Crystal; Space group; System; Functional; Remark; Result
a-Al2O3 (7.2 OH/nm²); -; "reaction O-[C3H9Si]* + Ru(EtCp)2 → O-Ru(EtCp)* + [C3H9Si]EtCp (Ru(EtCp)2 = bis(ethylcyclopentadienyl)ruthenium) at a full inhibitor layer of (dimethylamino)trimethylsilane (bound by SiMe3(NMe2) + H* → SiC3H9* + C2H7N; 2.7 per nm²), 1.11 nm² supercell"; r²SCAN+rVV10; "not checked against measurements; a higher saddle may lie on the way; from a constrained structure, not a true saddle; one patch of a glass that a learned potential made; the slab has a lower form"; "transition-state energy (relative to the separated reactants) 3.47 eV; activation barrier (from the adsorbed state) 4.23 eV"
reaction cyclo[CH2CHCHCHCHCH]* → C6H6* + H* on Si-terminated TiSi(210) (axes b < c < a); -; -; rev-vdW-DF2; not checked against measurements; reaction energy (each species adsorbed separately) -0.42 eV
cubic gallium(III) arsenide; #216; Frank partial bounding an intrinsic stacking fault, Burgers vector 1/3⟨111⟩, line along ⟨110⟩, fault plane (111), core structure: 5/7 ring, with every atom fourfold, dipole array with cores 17 Å apart; dielectric-dependent r²SCAN hybrid on r²SCAN geometries; "not checked against measurements; the cell has little or no gap, so it may not be converged; an electronic state is unsure"; line energy (core, elastic and stacking fault parts, mean of the As and Ga cores) 1.142 eV/Å
anatase TiO2; I41/amd; -; PBEsol; the same calculation in r2SCAN+rVV10 missed its lab check; static dielectric constant (at 0 K) 51.9
short-circuited Ru(0001)/Hf0.5Zr0.5O2(111)/Ru(0001) capacitor with a polar Pca2_1 film; -; 6 cation planes thick, ordered alloy, hcp Ru strained to fit the film, abrupt single-domain model, polarization counted from cubic fluorite, polarized from bottom to top, with one O vacancy just above cation plane 4 from the bottom (by its place in the cubic fluorite), on a site that is threefold in the bulk, one per 45 Å², neutral cell; PBEsol with a finer k-mesh on r²SCAN+rVV10 geometries; "not checked against measurements; an energy is sensitive to spin"; vacancy formation energy (relative to O2 at 0 K, uncorrected) 6.05 eV
the gas-phase dissociation RhCl(PF3) → RhCl + PF3; -; -; CCSD(T)//ωB97X-D3(BJ); "not checked against measurements; a ground state's spin is unsure"; bond dissociation energy at 0 K 1.90 eV
anatase polymorph of TiO2 with substitution of 1 Ti by Be and 2 O by F in every 16 formula units; -; lowest-energy configuration found, zero stress, space group P1, axes of the ideal anatase cell with a ≤ b; PBEsol; the same calculation in PBEsol on the r2SCAN+rVV10 structure missed its lab check; "optical permittivity along a 6.38; optical permittivity along b 6.46; optical permittivity along c 5.77"
Hf-substituted rutile TiO2 (1 Hf_Ti per 8-f.u. cell); -; fully strained epitaxial (101) film on MoO2, P1 phase, ideal rutile axes; r²SCAN+rVV10; "this method missed its lab check; for one orientation of the dopants; the cell is polar, so this may be a frozen ferroelectric's response; r2SCAN+rVV10 missed a lab check of how strain shifts anatase's soft mode; undoped rutile TiO2 comes out much too soft"; "soft-mode frequency along a 52 cm-1; soft-mode frequency along b 52 cm-1; soft-mode frequency along c 89 cm-1; soft-mode share of the ionic permittivity along a 0.17; soft-mode share of the ionic permittivity along b 0.24; soft-mode share of the ionic permittivity along c 0.38"
clean (010)-oriented NiSi surface (Pnma convention, b shorter than a and c); -; "surface Ni atom (bonded to 4 Si, and to As of the adsorbate; 0.1 Å above the adsorbate-free surface's top heavy atom) beside reacted AsH3 (split into AsH (on Ni and Si) and 2 × H (on Si)), surface concentration Γ = 0.89 nm⁻²"; r²SCAN on r²SCAN+rVV10 geometries; "the thin slab distorts; the surface is metastable, as it has a lower form; other products may be lower"; "Bader charge of Ni (ground state) -0.41 e; Bader charge of Ni (with the core hole, counting its charge) -0.05 e"
the 180° domain wall on (100) in polar orthorhombic (Pca21) Zr0.75Hf0.25O2; -; with the tetragonal pattern kept and the polar layers in register, cations ordered with one Hf in each 12-atom cell; r²SCAN+rVV10; -; "mean bond length of Hf (inside a domain) 2.144 Å; mean bond length of Zr (inside a domain) 2.160 Å; mean bond length of Hf (at the wall) 2.139 Å; mean bond length of Zr (at the wall) 2.156 Å; mean bond length of Zr (at the moving wall's transition state) 2.155 Å; mean bond length of Hf (at the moving wall's transition state) 2.205 Å"
NH2/NH-terminated β-Si3N4(0001) (6.0 NH2 nm⁻², 6.0 NH nm⁻²); -; "band of the symmetric N-H stretch of weakly hydrogen-bonded NH2 bonded to Si (the higher in wavenumber of 2 such; 3 modes per cell) at the reacting site after the step N-H* + MoCl5 → N-MoCl4* + HCl, cell area 1.5 nm²"; rev-vdW-DF2; "not checked against measurements; the product may have lower forms"; infrared intensity (per cell, field normal to the surface) 26 km/mol
amorphous organosilicate dielectric (SiCOH) averaging 0.33 methyl groups per silicon atom (simulated as Si30C10O55H30); -; one NO molecule, at the minimum-energy site of one simulation cell, centre 2.87 Å from the closest atom of the guest-free glass, closest contact O···H = 2.79 Å; PBE0-D3(BJ) on r²SCAN+rVV10 geometries; "not checked against measurements; the glass is a bond-switching model; the search can miss sites where the gas takes an electron or reacts"; solution energy (from the free gas, negative if bound) -0.25 eV
hydroxylated m-HfO2(001) (7.6 bridging OH/nm²) after adsorption of 5.7 HCl/nm²; -; removal of one surface atom as HfCl4(g), 1.05 nm² surface cell; r²SCAN+rVV10; "not checked against measurements; a rebuilt layer, which a real surface needn't reach; an upper bound"; removal energy (at the easiest site found, with any ligands taken from the surface) 3.89 eV
CH3NC(CH3)NCH on Ru/Si-terminated RuSi(110) (CsCl prototype); -; -; rev-vdW-DF2; -; "net Bader charge on the adsorbate -0.89 e; work function change on adsorption (one adsorbate per 0.97 nm²) -1.38 eV; highest harmonic wavenumber of the adsorbate 3052 cm-1"
tetragonal (P42/nmc) Hf0.5Zr0.5O2 with Si on 6.25% of the cation sites; -; clamped to the polar phase's (111) plane at -2% biaxial strain, in its own lowest orientation, one quasi-random Hf15Zr15Si2O64 cell; r²SCAN; "the same calculation in r2SCAN+rVV10 missed its lab check; the tetragonal cell is distorted, and is tetragonal only on average"; "mean static permittivity (at fixed strain) 27.0; static permittivity normal to the film (at fixed strain, with its fourfold axis at about 55° to the film's normal) 24.9; lowest principal static permittivity (at fixed strain) 19.4; middle principal static permittivity (at fixed strain) 25.6; highest principal static permittivity (at fixed strain) 36.1"
amorphous multicomponent oxide with In, Ga and Zn cations in a mole ratio of 1:1:2; -; "O atom (bonded to 1 In, 1 Ga and 2 Zn; to 1 In, 1 Ga and 1 Zn without the defect; 3.56 Å from the defect) at interstitial H (charge -1; as a hydroxyl; nearest metals Zn at 2.4 Å, Zn at 2.5 Å, Zn at 2.6 Å, In at 2.8 Å and Zn at 3.1 Å)"; r²SCAN; "not checked against measurements; a learned potential made the glass; it may ionize in a larger cell; metals trap two of the electrons, and in HSE06 such forms are almost never as stable as charge +1; without the cell's charged background, about 0.2 eV higher per unit of positive charge; with the core hole its sign may differ"; "initial-state O 1s binding-energy shift (relative to its element's mean in the defect-free film) 0.01 eV; initial-state O 1s binding-energy shift (relative to the same atom without the defect) 0.31 eV"
bare (111) face of copper; -; "reaction [C4H9O3P]H* + Hf(NMe2)4 → [C4H9O3P]Hf(NMe2)3* + HNMe2 (Hf(NMe2)4 = tetrakis(dimethylamido)hafnium) at a full inhibitor layer of butylphosphonic acid (bound by BuPO3H2 → PC4H10O3* + ½ H2; 5.4 per nm²), 1.48 nm² supercell, gas pressure 10 Pa"; transition-state theory on optB88-vdW//r²SCAN+rVV10; "not checked against measurements; from a constrained structure, not a true saddle; with estimated vibrations"; "Arrhenius activation energy of the reaction from the adsorbed state (250 °C) 2.61 eV; log10 of the rate constant of the reaction from the adsorbed state in s⁻¹ (250 °C) -15.2; log10 of the reaction probability per collision (250 °C) -28.2"
amorphous InGaZnO4; -; "O atom (bonded to 2 In, 1 Ga and 1 Zn; 3.44 Å from the defect) at interstitial H (charge +1; as a hydroxyl; nearest metals Zn at 2.4 Å, Ga at 2.5 Å, In at 2.8 Å, In at 2.9 Å and Zn at 2.9 Å)"; HSE06 on r²SCAN geometries; "such values missed their lab check; a learned potential made the glass; includes a lasting rearrangement of the glass"; quadrupole coupling C_Q of ¹⁷O 1.91 MHz
LiF(100) slab; -; reaction Li* + F* + Hacac(g) → Li(acac)* + HF(g) at a top Li atom (originally bonded to 5 F), 1.18 nm² surface cell; RPBE//r²SCAN+rVV10; not checked against measurements; reaction energy of the ligand's uptake 1.38 eV
gaseous Cu(OH)2; -; name: dihydroxocopper; binary-encounter-Bethe (BEB) theory on Hartree-Fock orbitals with an ωB97M-V threshold; "not checked against measurements; its ionization threshold is unsure; Hartree-Fock's electronic state may differ from DFT's"; "total electron-impact ionization cross section at 100 eV 6.47 Å²; total electron-impact ionization cross section at 200 eV 5.84 Å²; total electron-impact ionization cross section at 500 eV 3.92 Å²; total electron-impact ionization cross section at 1000 eV 2.54 Å²"
the gas-phase reaction GaCl(OH)2 → GaCl(OH) + OH; -; -; PBE0-D3(BJ); -; "Ga-O distance to the leaving ligand in the reactant 1.755 Å; total Wiberg-Mayer bond order to the leaving ligand 0.89; relaxed force constant of the bond that breaks 412 N/m; Bader charge on the leaving ligand in the reactant -0.60 e; electronic dissociation energy to unrelaxed fragments 422 kJ/mol"
amorphous In-Ga oxide (In:Ga = 1:5); -; "O atom (bonded to 4 Ga; 2.85 Å from the defect) at an O vacancy holding two H (charge +2; as one H on metal and a hydroxyl; the missing O was bonded to 1 In and 3 Ga; nearest metals Ga at 1.9 Å, Ga at 2.2 Å, Ga at 2.3 Å, In at 2.5 Å and Ga at 3.6 Å)"; LAK on r²SCAN geometries; "such values missed their lab check; a learned potential made the glass"; quadrupole coupling C_Q of ¹⁷O -4.11 MHz
magnesia; -; substitutional Pt on the Mg site; DD-RSH-CAM; "spin-orbit coupling matters here, and is left out; less sure for a partly filled d or f shell; the host's gap may be too wide"; "transition level above valence band (-1/-2) 6.97 eV; transition level below conduction band (-1/-2) 1.55 eV"
unimolecular decomposition Ge(SiCl3)Cl3⁻ → Cl⁻ + Ge(SiCl3)Cl2 in vacuum; -; -; ωB97M-V//ωB97X-D3(BJ); not checked against measurements; dissociation energy at 0 K 2.09 eV